Computed values

## Mn2FeGa [Imm2], (112) surface
r²SCAN results
surface formation energy: 1.72 J/m2

## tetragonal AsHoORu [P4/nmm, no. 129], (102) surface
r²SCAN results
surface formation energy: 1.34 J/m2

## Ca6La6ScGa6Al6Hf6SbO48 [R-3], (01-12) surface
r²SCAN results
surface formation energy: 1.47 J/m2

## orthorhombic Bi2O3 [Pbca, no. 61], (110) surface
GGA-PBEsol results
surface formation energy: 0.30 J/m2

## Ca4Tb2Pb2CO [P4/mmm], (110) surface
r²SCAN results
surface formation energy: 1.06 J/m2

## Lu2W3O12 [Pbcn], (100) surface
r²SCAN results
surface formation energy: 0.42 J/m2

## hexagonal CSi3Ti5 [P63/mcm, no. 193], (0001) surface
r²SCAN results
surface formation energy: 2.24 J/m2

## cubic Ca4Li3NbSi4 [P-43m, no. 215], (110) surface
r²SCAN results
surface formation energy: 0.89 J/m2

## cubic InLi2Sb [Fm-3m, no. 225], (100) surface
r²SCAN+rVV10 results
surface formation energy: 0.44 J/m2

## monoclinic P3Pd2S [P21, no. 4], (100) surface
r²SCAN+rVV10 results
surface formation energy: 1.02 J/m2

## triclinic (C2H6)(CH4)(HCl)2(PBrF2) [P-1, no. 2], (101) surface
r²SCAN+rVV10 results
remark: perhaps lowered by a distortion
surface formation energy: 0.08 J/m2

## hexagonal CaCuZn4 [P-6m2, no. 187], (20-21) surface
GGA-PBEsol results
surface formation energy: 1.17 J/m2